Computed values

Task: estimate the r2SCAN result for Cm₂Ti₂O₅S₂ (space group #139).
Answer: mean Bader basin volume (Cm) 16.6 Å³, mean Bader basin volume (Ti) 7.4 Å³, mean Bader basin volume (O) 14.5 Å³ and mean Bader basin volume (S) 23.0 Å³

Task: estimate the r2SCAN+U result for Mn₃Fe₂TiP₆O₂₄ (space group #1).
Answer: mean Bader basin volume (Mn) 7.4 Å³, mean Bader basin volume (Fe) 11.3 Å³, mean Bader basin volume (Ti) 6.7 Å³, mean Bader basin volume (P) 2.8 Å³ and mean Bader basin volume (O) 15.0 Å³

Q: What does r2SCAN give for Cu₂Ba₄O₇ (space group #14)?
A: The mean Bader basin volume (Ba) is 23.3 Å³, the mean Bader basin volume (Cu) is 9.9 Å³ and the mean Bader basin volume (O) is 13.6 Å³.

Task: estimate the r2SCAN result for Ru₅Ti₄Ge (space group #123).
Answer: mean Bader basin volume (Ti) 9.0 Å³, mean Bader basin volume (Ru) 18.7 Å³ and mean Bader basin volume (Ge) 12.7 Å³